Task: estimate the DFT (r2SCAN) result for Gd5Ru2O12 (space group C2/m).
Answer: ΔH_f -2.93 eV atom⁻¹

Q: What does r2SCAN+rVV10 give for Li(NH3)Br (space group Pmn21)?
A: The ΔH_f is -0.85 eV atom⁻¹.

Q: What does DFT (r2SCAN) give for LiCoPdF6 (space group P-31c)?
A: The ΔH_f is -2.17 eV atom⁻¹.

Q: What does DFT (PBE) give for mäkinenite (NiSe)?
A: The ΔH_f is -0.28 eV atom⁻¹.
Experiment gives NiSe (phase not stated) a formation enthalpy of -14.1 kcal/mol, or -0.306 eV/atom (298 K).

Q: What does DFT (r2SCAN) give for Si2(CN2)N2 (space group Pc) (no spin)?
A: The ΔH_f is -0.78 eV atom⁻¹.

Task: estimate the HSEsol result for AgBe2BSe4 (space group I-42m).
Answer: ΔH_f -0.53 eV atom⁻¹

Task: estimate the DFT (r2SCAN) result for ZnBe2WN4 (space group P-42m).
Answer: ΔH_f -0.72 eV atom⁻¹

Q: What does hybrid DFT (HSE06) give for MgZn(CN2)2 (space group R-3m)?
A: The ΔH_f is -0.32 eV atom⁻¹.

Task: estimate the DFT (r2SCAN) result for Gd2LuRhS6 (space group P21/c).
Answer: ΔH_f -1.85 eV atom⁻¹

Task: estimate the DFT (r2SCAN) result for KSrSbF6 (space group P3).
Answer: ΔH_f -3.21 eV atom⁻¹

Task: estimate the r2SCAN+D4 result for TeS7Cl2 (space group Cm).
Answer: ΔH_f -0.17 eV atom⁻¹

Q: What does DFT (r2SCAN) give for Ba2Cu3O5 (space group Imm2)?
A: The ΔH_f is -1.57 eV atom⁻¹.